{"formula": "Si(111)–SiO2 interface", "case": "O vacancy (charge 0; 5.6 Å into the amorphous SiO2 from the interface; nearest its centre are Si at 1.2 Å, Si at 1.3 Å and O at 2.3 Å) in a stack", "xc": "PBEsol on HSE06 geometries", "remark": "atoms' shifts narrowly missed their lab check; one small model of the interface", "defect-induced O 1s core-level binding-energy shift without final-state effects, for an individual atom 2.6 Å from the defect centre [eV]": -0.09, "defect-induced O 1s core-level binding-energy shift without final-state effects, for an individual atom 2.7 Å from the defect centre [eV]": 0.13, "defect-induced Si 2p core-level binding-energy shift without final-state effects, for an individual atom 3.0 Å from the defect centre [eV]": -0.03, "defect-induced O 1s core-level binding-energy shift without final-state effects, for an individual atom 3.0 Å from the defect centre [eV]": 0.03, "defect-induced Si 2p core-level binding-energy shift without final-state effects, for an individual atom 3.1 Å from the defect centre [eV]": 0.05, "defect-induced O 1s core-level binding-energy shift without final-state effects, for an individual atom 3.2 Å from the defect centre [eV]": -0.08}
{"formula": "monoclinic HfO2(001) on amorphous SiO2", "case": "O vacancy with added 2 H (charge +2; 0.9 Å into the monoclinic HfO2 from the interface; nearest its centre are H at 1.0 Å, O at 1.8 Å and Hf at 1.9 Å) in a stack", "xc": "PBEsol on HSE06 geometries", "remark": "atoms' shifts narrowly missed their lab check; one small model of the interface", "defect-induced O 1s core-level binding-energy shift without final-state effects, for an individual atom 4.6 Å from the defect centre [eV]": 0.48}